Sr3Ca5Ni2S12 in R32, no. 155 was studied in DFT-LDA (remark: doubtful: it includes the strain energy of another functional's geometry), where its mixing energy relative to Ca4NiS6 and Sr4NiS6 in the R-3c structure equals -2.570 meV/atom.